| Crystal | Space group | System | Functional | Result | experiment |
|---|---|---|---|---|---|
| YMg₂La | #225 | - | HSE12 | average DOS within approximately ±0.2 eV of the Fermi level 0.751 states/eV per atom; Fermi-surface average of v_F 4.897 10⁵ m/s | - |
| Ir₄Mg₃Si | #139 | using the Ir₄Zn₃Si cell parameters | DFT-PBEsol | average DOS within approximately ±0.2 eV of the Fermi level 0.328 states/eV per atom; G_VRH 125.9 GPa; Young's modulus E in the Hill approximation 322.4 GPa; C11 430.7 GPa; C12 149.3 GPa; C13 168.9 GPa | - |
| WNiAl | #65 | - | DFT-PBEsol | average DOS within approximately ±0.2 eV of the Fermi level 0.629 states/eV per atom | - |
| Heusler MnCo2Si | Fm-3m | -2.4% biaxial strain in the (001) plane | DFT-HSE06 | average DOS within approximately ±0.2 eV of the Fermi level 0.192 states/eV per atom; spin polarization near the Fermi level 77.00 %; largest local magnetic moment (spin contribution) 3.398 μB | unstrained MnCo2Si (Heusler, Fm-3m): ordered moment 3.57 μB (for Mn) |
| InPS₂ | #166 | - | DFT-HSE06 | average DOS within approximately ±0.2 eV of the Fermi level 0.188 states/eV per atom; Fermi-surface average of v_F 8.162 10⁵ m/s | - |
| BaPdSiGe2 | I4mm | +2.25% biaxial strain in the (001) plane, other dimensions held | DFT-PBEsol | average DOS within approximately ±0.2 eV of the Fermi level 0.394 states/eV per atom; strain energy 11.53 meV per atom; mean in-plane normal stress in the tension-positive convention 3.900 GPa | - |
| NpAu₂Si₂ | #139 | - | DFT-PBEsol | average DOS within approximately ±0.2 eV of the Fermi level 1.702 states/eV per atom; spin polarization near the Fermi level 85.20 %; largest local magnetic moment (spin contribution) 3.754 μB | - |
| WNb₂S₆ | #187 | - | DFT (LDA) | average DOS within approximately ±0.2 eV of the Fermi level 0.588 states/eV per atom | - |
| LaNiAl | C2/m | - | DFT-HSE06 | average DOS within approximately ±0.2 eV of the Fermi level 0.378 states/eV per atom; G_VRH 37.10 GPa; Young's modulus E in the Hill approximation 94.16 GPa; ν_VRH 0.269; polycrystalline longitudinal sound velocity 4.439 km/s; v_t (polycrystal) 2.496 km/s | - |
| Mg3LiHg2 | P4/mmm | - | PBEsol+D3(BJ) | average DOS within approximately ±0.2 eV of the Fermi level 0.263 states/eV per atom | - |
| NbMo₂Te₆ | #187 | - | r²SCAN+rVV10 | average DOS within approximately ±0.2 eV of the Fermi level 0.351 states/eV per atom | - |
| Hf₂ZrVN₄ | #47 | P = 12 GPa | DFT-r2SCAN | average DOS within approximately ±0.2 eV of the Fermi level 0.289 states/eV per atom; spin polarization near the Fermi level 4.98 %; largest local magnetic moment (spin contribution) 1.872 μB | - |
| TiTa₄Re₅ | #123 | using the TiTa₄Mn₅ cell parameters | vdW-DF2 | average DOS within approximately ±0.2 eV of the Fermi level 0.455 states/eV per atom | - |
| AgInSeTe | #160 | biaxially strained by -2.4% in the (0001) plane | LAK | average DOS within approximately ±0.2 eV of the Fermi level 0.231 states/eV per atom | - |
| Mn₃Co₄Ge | #123 | - | DFT-r2SCAN | average DOS within approximately ±0.2 eV of the Fermi level 0.621 states/eV per atom; spin polarization near the Fermi level 57.13 %; largest local magnetic moment (spin contribution) 3.331 μB | - |
| 1T-SiTe₂ | #164 | -2.4% strain applied along the [11̄00] axis | r²SCAN+D4 | average DOS within approximately ±0.2 eV of the Fermi level 0.369 states/eV per atom; Fermi-surface average of v_F 5.389 10⁵ m/s; strain energy 2.311 meV per atom; uniaxial tensile stress (negative in compression) -0.995 GPa | - |